First-principles data

compound & case & theory & remark & result \\
\hline
In-Ga-Zn oxide (amorphous, 1:1:4 metal atomic ratio) & O atom (bonded to 1 Ga and 2 Zn; 1.81 Å from the defect) at interstitial H (charge +1; as a hydroxyl; nearest metals Zn at 2.3 Å, Ga at 2.6 Å, Ga at 2.7 Å, In at 2.9 Å and Zn at 2.9 Å) & HSE06 on r2SCAN geometries & such values missed their lab check; a learned potential made the glass & oxygen-17 quadrupolar coupling C_Q 4.37 MHz \\
formation of IrH(CH2CHCH2)(CH3O)(CO)2 from Ir(CH2CHCH2)(CO)2 and CH3OH by gas-phase oxidative addition & - & PBE0-D3(BJ)//ωB97X-D3(BJ) & the same calculation in ωB97M-V missed its lab check on activation energies & 298 K activation enthalpy for the singlet channel measured from the separated-reactant asymptote 130.6 kJ mol⁻¹ \\
OH-terminated amorphous SiO2 (4.1 OH nm⁻²) & C atom (in C12H28HfO4; bonded to H, O and 2 C; C-O 1.48 Å, C-C 1.51 Å) of reacted Hf(OiPr)4 (split into C9H21HfO3 (on O) and C3H7O (on Si)), 0.34 nm⁻² coverage & HSE06 ΔSCF on r2SCAN+rVV10 geometries & its lab check passed, but had no case like this; one small patch, and a learned potential made the glass; the surface is metastable, as it has a lower form; other products may be lower & C 1s BE (vs. E_vac of the adsorbate-free surface, one-point calibration to experiment) 292.24 eV \\
In on free-standing 1L h-BN with a V_B under +6% biaxial strain (tensile) & at the site where it adsorbs & r2SCAN+rVV10 & - & electrons lost by In according to Bader charge analysis 1.61 e; Hirshfeld moment on In 0.00 Bohr magnetons; net spin magnetization 0.0 Bohr magnetons; d_min(In–N) 1.95 Å \\
hydroxylated bixbyite In2O3(111), with 3.4 bridging OH per nm² & reaction O-H* + InMe2(dmp) → O-InMe(dmp)* + CH4 (first ligand exchange; dmp = 3-dimethylaminopropyl), 1.78 nm² cell & HSE06-D3(BJ)//r2SCAN+rVV10 & r2SCAN+rVV10 missed its lab check on barriers; a higher saddle may lie on the way & forward reaction barrier from the adsorbed state 0.87 eV; transition-state energy relative to the separated reactants -0.72 eV; ΔE‡_rev (adsorbed products) 1.18 eV; Ea,overall incl. desorption (largest energy increase from any state to a later one) 0.87 eV \\
pristine (010) facet of β-phase Ga2O3 & reacted B2H6 (split into B2H5 (on O) and H (on Ga)), 0.73 nm⁻² coverage & r2SCAN on r2SCAN+rVV10 geometries & the surface is metastable, as it has a lower form; other products may be lower & vacuum level (VL) shift due to the adsorbate, referenced to the adsorbate-free surface -0.13 eV \\
Si-I & tin-zinc pair (Sn_{Si}–Zn_{Si}), ground-state configuration in each charge state & DD-r2SCAN & the spin is unsure & (0/1-) acceptor level above the valence band 0.41 eV; rate of change with pressure of ET − EV for the (0/-1) level 2 meV/GPa; pressure coefficient of the depth of the (0/-1) charge transition level below the conduction band edge -19 meV/GPa \\
polar orthorhombic (Pca21) Hf0.5Zr0.5O2 with Ba on 3.12% of the cation sites and compensating vacancies on 1.56% of the O sites & (001) film at -3% biaxial strain, one quasi-random Zr16Hf15BaO63 cell, uniform polarization reversal with the polar and spacer layers swapping roles & r²SCAN & the same calculation in r2SCAN+rVV10 missed its lab check; real films switch at far lower fields & theoretical intrinsic coercivity from the steepest slope of the polarization-reversal path, forward 14.7 MV/cm; intrinsic coercive field from the maximum slope of the switching path, backward 10.9 MV/cm \\
pre-reaction complex of the gas-phase protolysis WO(OH)3F + H2O → WO(OH)4 + HF & total electron spin 0 & ωB97M-V//ωB97X-D3(BJ) & not checked against measurements & H − H(separated reactants) at 298 K -49.4 kJ mol⁻¹ \\
rhombohedral BaTiO3 & calcium on the barium site (Ca_{Ba}) & DD-RSH-CAM & a further charge may be stable & highest stable charge state 3 e; lowest charge state that is stable 0.00 e \\
amorphous In-Ga-Zn oxide (In:Ga:Zn = 1:3:6) & O atom (neighbours Ga at 1.85 Å (which has 4 O), Zn at 1.90 Å (4 O), Zn at 1.91 Å (4 O)), defect-free, quenched sample 6, 1 eV broadening, energy scale calibrated to ZnO's measured peak & LAK with a full core hole on r2SCAN geometries & such values missed their lab check; a learned potential made the glass & rising-edge energy at 0.25 Mb in the O K-edge absorption spectrum 532.03 eV; center of mass of the O K-edge XAS spectrum between 528 and 548 eV 538.61 eV; E_peak (O K-edge XAS, peak 1 of 2) 536.8 eV; O K-edge photoabsorption peak location (no. 2 of 2) 546.7 eV \\
monoclinic HfO2(001) film on an amorphous SiO2 substrate & Hf atom (bonded to 6 O at 2.05 to 2.32 Å and 1 Si at 2.82 Å; 1.9 Å from the defect's centre; 1.0 Å into the monoclinic HfO2 from the interface) at an O vacancy (charge 0; 0.6 Å into the amorphous SiO2 from the interface) in a stack & HSE06 ΔSCF & atoms' shifts narrowly missed their lab check; one small model of the interface; the frozen core made Hf's shifts 21% too large in test molecules & Hf 4f core-level shift relative to the same atom in the defect-free structure -0.09 eV \\